Computed values

- carbon interstitial (C_i) in the vicinity of the Al$_{2}$O$_{3}$–4H-SiC(0001) interface, 5.4 Å into 4H-SiC from interface 2, C face (000$\bar{1}$) of 4H-SiC against Al$_{2}$O$_{3}$, bonded to 1 C + 2 Si at charge +2 and to 4 Si at charge -2: r²SCAN (remark: one site in one model; its depth differs with its charge; the same calculation in HSE06 missed its lab check) E(+2/+1) − E$_{V}$ in terms of the 4H-SiC valence band edge 0.49 eV, E(0/-1) − E$_{V}$ in terms of the 4H-SiC valence band edge 2.24 eV
- RuCl2(CO)3 adsorbed on Al-terminated RuAl(100) precovered with 1.9 CH3CH(CH2)CH3 per nm², 1.07 nm² cell: rev-vdW-DF2 (remark: this method missed its lab check on clean surfaces; it may split as it lands) adsorption energy ΔE$_{ads}$ (exothermic negative) -4.39 eV
- wurtzite gallium nitride [#186], ($\mathrm{Ca_{Ga}}$ + $\mathrm{H_{i}}$) complex, charge +1, spin 1/2, about C1 symmetry, nucleus: Ga with 4 N at 1.93 to 1.95 Å, 4.69 Å from the atom with the most spin: HSE (remark: the isotropic part lacks core polarization) ⁶⁹Ga principal hyperfine coupling constant (smallest in magnitude) -6.25 MHz, intermediate-magnitude principal value of the ⁶⁹Ga hyperfine tensor -15.7 MHz, principal value of A(⁶⁹Ga) with the greatest magnitude -15.9 MHz
- amorphous phase of In-Ga-Zn-O with 3:2:1 cation stoichiometry, O atom (bonded to 4 In; 2.63 Å from the defect) at an O vacancy holding two H (charge 0; as two H on metals; the missing O was bonded to 3 In and 1 Ga; nearest metals In at 2.1 Å, Ga at 2.2 Å, In at 2.4 Å, In at 2.4 Å and Ga at 3.7 Å): HSE06 on r²SCAN geometries (remark: such values missed their lab check; a learned potential made the glass; the sign means little, as η is near 1) nuclear quadrupole coupling constant C_Q of ¹⁷O 1.97 MHz
- bilayer of ZrSSe (S-Zr-Se from the bottom) sliding from AbC AcB to AbC BaC stacking, stacking listed bottom to top, anions in uppercase: optB86b-vdW (remark: not checked against measurements) in-plane lattice constant held at the single-layer value 3.708 Å, change in the electrostatic potential jump, upper minus lower vacuum -112.6 mV, switchable P_2D (half the absolute change in vertical dipole per area) 0.499 pC/m
- B4 zinc oxide, point defect $\mathrm{Ru_{Zn}}$, spin magnetic moments of 4 and 5 μB in charge states +2 and +1, respectively, metastable in charge state +2: HSE (remark: a lower electronic state was found; one vibration describes it poorly; from an extrapolated curve; such values missed their lab check) S$_{HR}$ in charge state +1, from the geometry of charge state +2 52
- silicon carbide (SiC) [#216], Mg substituting for Si at the Si core of a 90° Shockley partial, Burgers vector 1/6⟨112⟩, line along ⟨110⟩, glide plane (111), core structure: glide set, with the double-period reconstruction, one defect per 12.3 Å of line: r²SCAN (remark: this method missed its lab check in Si) binding energy to the dislocation (positive = attractive) for a mid-gap Fermi level, charge state 0 at the core and -1 in the bulk 2.54 eV, defect–dislocation interaction energy at defect charge q = +1, with attraction counted as positive 3.32 eV, defect–dislocation interaction energy at defect charge q = 0, with attraction counted as positive 2.88 eV, defect–dislocation interaction energy at defect charge q = -1, with attraction counted as positive 1.74 eV, defect–dislocation interaction energy at defect charge q = -2, with attraction counted as positive 1.27 eV
- corundum (alumina), ($\mathrm{Cl_{O}}$ + $\mathrm{N_{O}}$) complex, ground-state configuration in each charge state: r²SCAN (remark: the supercell may bias an open shell's anisotropy; not checked against measurements) strain derivative of the defect formation energy, dE_f/dε, for biaxial tension in the (001) plane, q = +1, E$_{F}$ at the VBM -266 meV/%, minimum ∂E$_{form}$/∂ε over orientations, uniaxial tension along [100] with lateral relaxation, charge state +1, Fermi level at E$_{v}$ -102 meV/%, formation energy change per unit tensile strain under [100] uniaxial stress, highest value over orientations, q = +1, E$_{F}$ at the valence band maximum -78 meV/%
- Si2N2O, recoiling N atom, sinoite structure, axes c < b < a, bonded to 3 Si, 200-atom cell at 0 K, kicked about 3° off [-100], 76° from pointing at a bonded neighbour, on a line that passes 0.2 Å from the N atom 3.9 Å ahead, one trajectory after a recoil of 18.8 eV: r²SCAN molecular dynamics potential energy relative to the perfect crystal at 27.24 fs 12.90 eV, potential energy relative to the perfect crystal at 39.48 fs 16.19 eV, potential energy relative to the perfect crystal at 59.79 fs 14.61 eV, potential energy relative to the perfect crystal at 86.94 fs 13.64 eV, potential energy relative to the perfect crystal at 131.38 fs 13.53 eV, potential energy relative to the perfect crystal at 194.34 fs 12.95 eV
- amorphous In-Ga oxide (In:Ga = 1:2), O atom (neighbours Ga at 1.84 Å (which has 4 O), Ga at 1.90 Å (5 O), Ga at 1.98 Å (5 O); 2.42 Å from the defect) at an O vacancy with two H 3.5 and 4.1 Å away (charge 0; as two H on metals; the missing O was bonded to 1 In and 2 Ga; the metals nearest to the vacant site are Ga at 2.0 Å, In at 2.0 Å, Ga at 2.3 Å, In at 3.0 Å and In at 3.5 Å): HSE06 on r²SCAN geometries (remark: such values missed their lab check; a learned potential made the glass) nuclear quadrupole coupling constant C_Q of ¹⁷O 5.19 MHz, EFG tensor asymmetry 0.47
- beta-gallium oxide, ($\mathrm{Be_{Ga}}$ + $\mathrm{Fe_{Ga}}$) complex, charge 0, at a 6-fold site of Ga and a 4-fold site of Ga, C1 symmetry, local vibrational mode: the 2nd highest of 2: HSE06 at r²SCAN's lattice (remark: its lab check passed, but had no case like this; may lie within the host's longitudinal optical band) harmonic vibrational frequency 852 cm-1
- Sb adatom on Rh(111): GGA-PBEsol shortest adatom–Rh bond length at the global-minimum site 2.56 Å, Δz from the clean surface's topmost atom, at the most stable binding site 2.05 Å, q$_{Bader}$ at the most stable adsorption site 0.47 e, magnitude of the adatom's Hirshfeld magnetic moment (spin only) at the lowest-energy site 0.00 μ_B, hcp−fcc hollow-site energy difference -0.008 eV
- wurtzite-structure Zn$_{0.67}$Mg$_{0.33}$O with 4.17% cation-site occupancy by germanium and 4.17% charge-compensating metal-site vacancies, σ = 0, single SQS configuration, Zn$_{28}$Mg$_{16}$Ge$_{2}$O$_{48}$: GGA-PBEsol (remark: not checked against measurements) thickness-mode electromechanical coupling coefficient kt² 15.0 %
- acid dissociation [Cd(C$_{2}$O$_{4}$)(H$_{2}$O)$_{4}$] ⇌ [Cd(C$_{2}$O$_{4}$)(OH)(H$_{2}$O)$_{2}$]⁻ + H$_{2}$O + H⁺ in aqueous solution, ligand, in any protonation state: oxalate: r²SCAN-D4/SMD//B3LYP-D4 with no outer waters and a literature proton hydration energy (remark: the same calculation in ωB97M-V/SMD missed its lab check; the method's mean absolute error on like measurements is 4.0 log units) −log K$_{a}$ at 25 °C 10.8
- Nb2 on θ-TaN(0001) terminated by a full NH layer in place of the next N, most stable configuration found, no reaction with the surface: GGA-PBEsol (remark: the same calculation in r2SCAN+rVV10 missed its lab check; rests on an intact structure that is metastable against reacting with the surface; the program warned about an electronic state; an idealized termination) cohesive energy per atom of the adsorbed cluster, including its bonding to the surface, vs. free atoms (positive = bound) 5.68 eV
- Co atom dissolved interstitially in amorphous TiSi$_{2}$O$_{6}$, q = +3 e, Fermi level in mid-gap, arithmetic mean over the global-minimum sites of the cells: r²SCAN+rVV10 on r²SCAN geometries (remark: not checked against measurements; a learned potential made the glass) insertion energy relative to bulk Co 1.85 eV, solution energy (atomic Co reference) -3.04 eV
- β-Si3N4(0001) with 6.0 NH2 and 6.0 NH per nm², band of the antisymmetric Mo-F stretch of F bonded to Mo (mixed with the torsion of NH2 bonded to Si; one mode per cell) at the reacting site after the step N-MoF5* + NH3 → N-MoF4(NH2)* + HF (earlier: MoF6 binds at N-H and loses F as HF; one surface proton had also moved), 1.5 nm² cell: GGA-PBEsol (remark: not checked against measurements; the product may have lower forms; less sure, as it couples to atoms that were held) surface-normal component of the infrared intensity per cell 1.5 km/mol
- molybdenum disilicide (MoSi$_{2}$) [#139], point defect $\mathrm{Be_{i}}$: PBEsol on r²SCAN geometries (remark: not checked against measurements; may not be converged with the cell's size) heat of solution of Be from bulk beryllium 2.04 eV
- O vacancy with 2 N in place of 2 O beside it near the interface of orthorhombic HfO2(100) on amorphous SiO2, 0.3 Å from interface 1, on the orthorhombic HfO$_{2}$ side: HSE (remark: one site in one model; a metastable level; includes a wider rearrangement of the stack; this method missed its lab check) thermodynamic transition level (+3/+2) with respect to the valence band maximum of orthorhombic HfO$_{2}$ 1.90 eV
- wurtzite aluminum nitride [#186], ($\mathrm{O_{N}}$ + $\mathrm{Zr_{Al}}$) complex, charge 0, spin 1, about Cs symmetry, nucleus: Al with 4 N at 1.87 to 1.91 Å, 2.9 Å from the atom with the most spin, mean of 2 alike: PBEsol on HSE06 geometries (remark: the ground state is unsure; the isotropic part lacks core polarization) ²⁷Al Fermi contact coupling A$_{iso}$ 10.6 MHz, ²⁷Al dipolar hyperfine coupling b (A$_{∥}$ = a$_{iso}$ + 2b) 0.77 MHz
- rutile TiO2 [P42/mnm], vacancy of Ti, net spin 1 μB at charge -1 and 0 μB at charge -2, in a metastable form at charge -2: DD-r²SCAN (remark: one charge is never the lowest (negative U); depends on the cell's size; the host also self-traps holes; such barriers missed their lab check, and real ones can be far lower) Marcus barrier for hole capture in charge state -2 0.01 eV
- cobalt disilicide (CoSi$_{2}$) [#225], point defect $\mathrm{Ga_{Si}}$, rich limits from the elemental reference phases or the onset of spontaneous vacancy formation, neglecting secondary compound phases: r²SCAN (remark: not checked against measurements) solution energy of Ga under Co-rich conditions, relative to bulk Ga 0.15 eV, solution energy of Ga under Si-rich conditions, relative to bulk Ga 0.76 eV
- zinc blende aluminum arsenide [#216], ($\mathrm{C_{As}}$ + $\mathrm{Te_{As}}$) complex, charge 0, Cs symmetry, local vibrational mode: the 7th highest of 13 found about its light atoms, mostly of atoms other than the defect's C, in a phonon gap: r²SCAN (remark: further local modes may be missing) fractional contribution to the mode's kinetic energy from the largest contributor of 3 aluminum atoms 2.03 Å from the defect's carbon 0.19, fractional contribution to the mode's kinetic energy from the 2nd largest contributor of 3 aluminum atoms 2.03 Å from the defect's carbon 0.18, kinetic energy distribution (KED) fraction for the 3rd most contributing of 3 Al atoms located 2.03 Å from the defect C 0.14, mode kinetic energy fraction on Al at 2.00 Å from the defect's C 0.05
- indium phosphide (InP) [#216], Ga substituting for In at the In core of a 30° Shockley partial, Burgers vector 1/6⟨112⟩, line along ⟨110⟩, glide plane (111), core structure: glide set, with its core atoms paired along the line, one defect per 16.7 Å of line: r²SCAN d$_{NN}$(Ga), bulk, q = 0 2.40 Å, Löwdin charge of Ga in the bulk, charge state 0 0.15 e, relaxation volume in the bulk, charge state 0 -12.1 Å^3